Calculated properties

orthorhombic Rb₄Au₂BiP (rubidium gold bismuth phosphide) (space group Amm2) by r2SCAN+rVV10 → n(Rb 4p) per atom summed over filled states 6.0, occupied Rb 4p band centre relative to the VBM -12.32 eV, n(Au 5d) per atom summed over filled states 9.7, occupied Au 5d band centre relative to the VBM -3.88 eV, n(Bi 6s) per atom summed over filled states 1.8, occupied Bi 6s band centre relative to the VBM -10.13 eV
monoclinic C₄H₂O₄N₂ (space group P2₁/c) by r2SCAN+rVV10 shifted to the HSE06 gap → static index of refraction (electronic only) 1.78, electronic contribution to the dielectric constant 3.18, real refractive index (589 nm) 1.83, long-wavelength birefringence 0.404, birefringence (λ = 589 nm) 0.447, constringence 24
TaNiAs (space group Pnma) by DFT (r2SCAN) → plasma frequency 2.24 eV, RMS Fermi velocity 4.97 ×10⁵ m/s, electrical resistivity times electron MFP 49.5 ×10⁻¹⁶ Ω m², minimum plasma frequency 2.14 eV, largest principal value of ω_p 2.38 eV, resistivity scaling figure of merit ρλ for the best axis 45.5 ×10⁻¹⁶ Ω m²
triclinic Li₃BiO(OH)₄·2H₂O (space group P1̄) by r2SCAN+rVV10 → V_zz at the Bi nucleus -74.9 ×10²¹ V/m², η of the EFG at Bi 0.20, absolute value of the nuclear quadrupole coupling constant of bismuth 764 MHz, highest zero-field quadrupole resonance frequency of the Bi nuclei 127 MHz